First-principles data

When Pd7Al [I4/mmm] (-0.8% biaxial strain in the (001) plane) is calculated with r2SCAN meta-GGA, the density of states within about 0.2 eV of the Fermi level is 1.032 states/eV per atom and the mean in-plane stress, positive in tension is -1.327 GPa. When UHg2 [P6/mmm] (+2.4% biaxial strain in the (0001) plane) is calculated with r2SCAN meta-GGA, the density of states within about 0.2 eV of the Fermi level is 0.640 states/eV per atom, the mean Fermi velocity is 3.591 10⁵ m/s, the spin polarisation near the Fermi level is 42.36 %, the largest spin moment on one atom is 3.142 μB, the energy relative to the unstrained cell is 12.58 meV/atom and the mean in-plane stress, positive in tension is 3.494 GPa. We ran DFT-LDA on beta1-Cu3Al (-0.5% uniaxial strain along [111]) and found that its density of states within about 0.2 eV of the Fermi level is 0.257 states/eV per atom, its mean Fermi velocity is 12.01 10⁵ m/s, its energy relative to the unstrained cell is 0.304 meV/atom and its uniaxial stress, positive in tension is -1.524 GPa. When Sc5SnSe4 [I4/m] is calculated with TPSS, the density of states within about 0.2 eV of the Fermi level is 0.507 states/eV per atom. When GdCoPbSi2 [Aem2] (at 10 GPa) is calculated with PBEsol+U, the density of states within about 0.2 eV of the Fermi level is 0.369 states/eV per atom, the spin polarisation near the Fermi level is 2.43 % and the largest spin moment on one atom is 6.900 μB. When La2YO2 [I4/mmm] (+1.2% uniaxial strain along [100]) is calculated with HSE06 hybrid DFT, the density of states within about 0.2 eV of the Fermi level is 0.754 states/eV per atom. We ran DFT-LDA on SnHg2F6 [P-62m] and found that its density of states within about 0.2 eV of the Fermi level is 0.119 states/eV per atom. When CoPt2Ni [P4/mmm] is calculated with OFR2, the density of states within about 0.2 eV of the Fermi level is 1.115 states/eV per atom, the mean Fermi velocity is 3.552 10⁵ m/s, the spin polarisation near the Fermi level is -53.22 % and the largest spin moment on one atom is 1.945 μB.